{"compound": "α-cristobalite SiO2(101) surface with 4.9 single silanols/nm²", "system": "etch step (*O)3Si(CH3) + HCl(g) → (*O)2SiCl(CH3) + *OH (HCl breaking the Si-O back bond), 1.63 nm² cell", "method": "transition-state theory on HSE06-D3(BJ)//r2SCAN+rVV10 with a ωB97M-V cluster correction", "remark": "r2SCAN+rVV10 missed its lab check on barriers", "log10 of the elementary-step rate per free surface site in s⁻¹ from the gas at p = 1 Torr and T = 25 °C": -22.5, "log10 of the elementary-step rate per free surface site in s⁻¹ from the gas at p = 1 Torr and T = 250 °C": -11.9, "log10 of the elementary-step rate per free surface site in s⁻¹ from the gas at p = 1 Torr and T = 600 °C": -6.2, "log10 of the rate constant in s⁻¹ for reaction from the adsorbed state at 25 °C": -19.8, "log10 of the rate constant in s⁻¹ for reaction from the adsorbed state at 250 °C": -6.3, "log10 of the rate constant in s⁻¹ for reaction from the adsorbed state at 600 °C": 0.9}
{"compound": "CH3CHO on the Ru/Si-terminated CsCl-type RuSi(110) surface", "method": "detailed balance with unit sticking on r2SCAN+rVV10//rev-vdW-DF2", "remark": "the same calculation in rev-vdW-DF2 missed its lab check on binding energies", "common logarithm of the desorption rate coefficient k_des in s⁻¹ at 200 °C": 10.0, "common logarithm of the desorption rate coefficient k_des in s⁻¹ at 300 °C": 11.4, "common logarithm of the desorption rate coefficient k_des in s⁻¹ at 400 °C": 12.3}
{"compound": "a 3-atom Al cluster on bare θ-TaN(0001), ending in Ta", "system": "lowest flat-lying form", "method": "GGA-PBEsol", "shortest Al-Al distance in the cluster [angstrom]": 2.68, "shortest interatomic distance to Ta in the surface [angstrom]": 2.73, "Bader net charge on the supported cluster (positive = electron-deficient) [e]": 0.12, "Hirshfeld net spin population N↑ − N↓ of the cluster [μB]": 0.0, "adhesion energy relative to the free cluster frozen in its supported geometry (positive = bound) [eV]": 9.14}
{"compound": "the reaction AlF3* → AlF2* + F* on Mo(321)", "method": "r2SCAN+rVV10//rev-vdW-DF2", "remark": "this method puts whole depositions too far uphill", "reaction energy for separately adsorbed reactants and products [eV]": -0.19}
{"compound": "Al1 Co1", "space_group": "Pm-3m", "system": "interstitial O atom (O_i), under 1 bar each of H2O and H2, if no compound forms", "method": "r²SCAN", "remark": "not checked against measurements; run without spin, though r2SCAN would give the crystal moments", "log10 of the equilibrium concentration of dissolved O in atoms per host atom at 100 °C": -34.6, "log10 of the equilibrium concentration of dissolved O in atoms per host atom at 400 °C": -19.8, "log10 of the equilibrium concentration of dissolved O in atoms per host atom at 800 °C": -12.8}
{"compound": "rutile TiO2", "space_group": "P42/mnm", "system": "Cr-for-Ti substitution (Cr_Ti)", "method": "HSE06", "remark": "less sure for a partly filled d or f shell; the host's gap is unsure; this method missed its lab check", "(+2/+1) thermodynamic transition level above the valence band edge [eV]": 0.52, "(+2/+1) thermodynamic transition level below the conduction band edge [eV]": 2.89, "(−1/−2) thermodynamic transition level above the valence band edge [eV]": 2.98, "(−1/−2) thermodynamic transition level below the conduction band edge [eV]": 0.43}
{"compound": "adsorbed SiHF on Si-terminated NbSi2(10-12)", "method": "rev-vdW-DF2", "remark": "the surface itself rearranges", "shortest adsorbate-surface Si-Si bond length [angstrom]": 2.45, "shortest Si–Nb bond length between adsorbate and surface [angstrom]": 2.57, "shortest H–Nb bond length between adsorbate and surface [angstrom]": 1.98, "F–Si bond length in the adsorbate [angstrom]": 1.61, "Si–H bond length in the adsorbate [angstrom]": 1.62}
{"compound": "otherwise H-terminated Si(110)", "system": "band of the Si-H stretch of SiH bonded to three Si (2 modes per cell) at the reacting site before the step Si2H6(g) → SiH3* + SiH3* (at two bonded surface atoms (bare Ge and bare Ge)), 1.3 nm² cell", "method": "GGA-PBEsol", "remark": "not checked against measurements; rough, from few k-points", "in-plane IR intensity per cell (x + y) [km/mol]": 160}
{"compound": "bare ruthenium(0001)", "system": "reaction BuCHCH2 → C6H11* + H* (by C-H scission; BuCHCH2 = 1-hexene), 1.01 nm² cell", "method": "RPBE//r2SCAN+rVV10", "remark": "not checked against measurements", "energy change of reaction from isolated reactants to adsorbed products [eV]": -0.35}
{"compound": "electron ionization of gaseous HfS with loss of a neutral sulfur atom to leave Hf⁺ + 2e⁻", "method": "PBE0-D3(BJ)//ωB97X-D3(BJ)", "remark": "not checked against measurements; includes a large, rough spin-orbit shift; an atom's spin-orbit lowering may be too small", "reaction threshold energy from thermochemistry at 0 K [eV]": 12.51}
{"compound": "Si2 W1", "system": "[1-10] step on the (110) surface, C11b structure, unreconstructed, one layer high, from the vicinal (2 2 -1) surface with terraces 15.6 Å wide, second lowest-energy edge termination in PBEsol at midway chemical potentials, whose least coordinated atom is Si with 5 neighbours, stoichiometric, for the W atom with 7 neighbours within 3.13 Å", "method": "GGA-PBEsol", "displacement u_⊥ from the bulk lattice site (normal to the vicinal plane, positive outwards) [angstrom]": -0.13, "mean signed deviation of bond lengths from their bulk values [%]": -2.3, "centre of gravity of the occupied d states referenced to the Fermi energy [eV]": -2.36}
{"compound": "regular C-C bond with added 2 F near the interface of SiO2 on the polar faces of 4H-SiC (model 4)", "system": "1.1 Å into the 4H-SiC from interface 1, the Si face, (0001), of 4H-SiC against SiO2", "method": "HSE06", "remark": "one site in one model; shallow levels aren't counted; the passivant doesn't stay bonded at the defect; the defect moves or rebonds away from this site", "most stable defect charge state at the valence-band edge of 4H-SiC [e]": 2, "stable charge state at the CBM of 4H-SiC [e]": -2}